{"formula": "tetragonal PdIr8", "sg": "I4/mmm, No. 139", "case": "(001) surface plane, 7.7 Å thin film", "xc": "DFT (PBEsol)", "work function [eV]": 5.6}